adsorbed RuHCl3 + adsorbed H → adsorbed RuCl3 + adsorbed H2 on Al-terminated RuAl(100) / rev-vdW-DF2 (remark: this method missed its lab check; a stray imaginary mode, so a lower structure may lie near; a lower minimum lies just before the saddle; no saddle was found on the path) / peak energy of the proposed reaction pathway with respect to the separately adsorbed reactants 1.18 eV